Computed values

| Formula | Symmetry | Functional | Density of states within about 0.2 eV of the Fermi level [states/eV per atom] |
|---|---|---|---|
| SrAuZn2Sn | I4mm | r2SCAN+SOC | 0.337 |